Calculated properties

formula; space group; system; method; result
AlMn2Nb2; C2/m; -; r²SCAN; heat of formation -0.22 eV/atom
AlN9; I-4; -; r²SCAN; atomic volume 21.4 Å3/atom
(11-2)-oriented Co2CrVSi2 surface; P2_1/m; -; r²SCAN; surface energy 2.37 J/m2
SnRu2Se4; C2/m; -; r2SCAN+rVV10; "ρ 7.45 g/cm³; energy relative to competing phases 217 meV per atom; cohesive energy (E_coh) 4.24 eV/atom; DOS at the Fermi level 0.22 per eV per atom"
CuIrNb; Pnma; -; r²SCAN; total magnetic moment per atom 0.00 μB/atom
LiCuTe; P4/nmm; (001) surface; r2SCAN+rVV10; ionization energy 3.81 eV
HfPd2O6; Pnnm; -; r²SCAN; heat of formation -1.49 eV/atom
MnTiH; P4/nmm; -; r²SCAN; heat of formation -0.30 eV/atom
Mo9Ge; P4/m; -; r²SCAN; heat of formation 0.25 eV/atom
(102)-oriented HgGeSe surface; P2_1/m; -; r2SCAN+rVV10; surface energy 0.38 J/m2
AlRu2Y2; Immm; -; r²SCAN; bulk modulus K 113 GPa
Cr9Si7; P312; -; r²SCAN; "ρ 5.53 g/cm³; cohesive energy (E_coh) 4.15 eV/atom; DOS at the Fermi level 0.443 per eV per atom"
monoclinic MoY2O6; -; no spin; r²SCAN; calculated min. direct gap 2.40 eV
(001)-oriented Co9NaSi4 surface; I4/mcm; -; r²SCAN; E_vac − EF 3.84 eV
Al4Cr4V3Nb; P-3m1; -; r²SCAN; bulk modulus K 118 GPa
TiGaScO5; P2_1/c; -; r2SCAN+U; calculated energy gap 3.33 eV
SrCu4As2; R-3m; (10-11) surface; r²SCAN; surface energy 0.80 J/m2
RbCaVO4; P21/m; -; r²SCAN; atomic volume 17.5 Å3/atom
Si2Se3; P-1; -; r2SCAN+rVV10; "ρ 3.36 g/cm³; energy relative to competing phases 16 meV per atom; cohesive energy (E_coh) 3.99 eV/atom"
Al3Zr5C2; P2_1/m; -; r²SCAN; "ρ 5.42 g/cm³; energy relative to competing phases 31 meV per atom; cohesive energy (E_coh) 6.16 eV/atom; DOS at the Fermi level 0.41 per eV per atom"
Mn3WTaSi; P6_3mc; double counting: fixed, bands: r2scan, kelvin: 600; r2SCAN+DMFT at 600 K with a fixed double counting, paramagnetic; "paramagnetic DMFT band gap 0.0 eV; largest long-time local moment (z component, paramagnetic DMFT) 0.88 Bohr magnetons; largest DMFT instantaneous on-site magnetic moment (z component) 2.10 Bohr magnetons"
VNbAs2; P2_1/m; -; r²SCAN; calculated energy gap 0.00 eV
BeCN2; I-4m2; -; r²SCAN; atomic volume 9.4 Å3/atom
InBeBS4; I-4; -; r²SCAN; heat of formation -0.74 eV/atom
K2TiSi3O9; P63/m; -; r²SCAN; total magnetic moment per atom 0.00 μB/atom
(110)-oriented AlIr3Mn4 surface; P4/mmm; -; r²SCAN; surface energy 2.08 J/m2
1T-VSe2; -; -; r2SCAN with spin-orbit coupling, self-consistent; "self-consistent r2SCAN magnetocrystalline anisotropy constant K -0.90 MJ/m³; self-consistent r2SCAN magnetic anisotropy energy per magnetic atom -0.346 meV"
MgCdSi; P1; -; r²SCAN; total magnetic moment per atom 0.00 μB/atom
Ru2TiCrSrBa2KO12; R3m; -; r²SCAN; net moment per magnetic atom from an unconstrained noncollinear calculation 0.00 Bohr magnetons
Sc2CSe; R-3m; -; HSE; calculated energy gap 0.00 eV
rhombohedral Al8Mn5; -; -; r²SCAN; "ρ 4.33 g/cm³; energy relative to competing phases 107 meV per atom; cohesive energy (E_coh) 3.63 eV/atom; DOS at the Fermi level 0.41 per eV per atom"
Y8MnFe4Sc2GaO24; P21/c; -; HSE; calculated band gap including spin-orbit coupling 2.37 eV